Simulation summary

Within r2SCAN+rVV10, an Al atom (in C4H10AlO; bonded to O and C, and to 2 N and Ga of the surface) of reacted AlMe2(OiPr) (split into C4H10AlO (on Ga and N) and CH3 (on Ga)) on bare GaN(10-10) (coverage 1.01 per nm²) (remark: other products may be lower) is found to have a d(Al–O) of 1.86 Å, a d(Al–C) of 1.95 Å, a shortest Al–N bond length to the surface of 1.89 Å, a longest Al–N bond length to the surface of 2.13 Å, a bond length between adsorbate Al and surface Ga of 2.53 Å and a perpendicular height above the outermost heavy atom of the adsorbate-free substrate of 1.4 Å.